Calculated properties

GGA-PBEsol gives Li₂Al₂SSe₃ (C2, no. 5) an ε_s of 7.4.
r²SCAN gives NaInSe2 (P-3m1) (-3% biaxial strain in the (0001) plane) an ε_s of 13.8.
GGA-PBEsol predicts that 10H-ZnS (-2.4% biaxial strain in the (0001) plane) has an ε_s of 8.7. Experimentally, unstrained ZnS (phase not stated) has a static permittivity of 8.6 (at 94 GHz).
r²SCAN gives Sr₃LaY₃O₉ (R3, no. 146) an ε_s of 18.7.
GGA-PBEsol predicts that As₂S₅ (Fdd2, no. 43) has an ε_s of 9.9.
GGA-PBEsol gives MoSnO₄ (P2₁3, no. 198) (+3% biaxial strain in the (001) plane) an ε_s of 19.8.
r²SCAN gives Na₂Li₂CaP₂ (R-3m, no. 166) (-2.4% uniaxial strain along [1-100], other dimensions held) an ε_s of 13.4.
r²SCAN+D3(BJ)-ATM gives K₂Li₂TiTe₄ (C222, no. 21) (remark: doubtful) an ε_s of 10.2.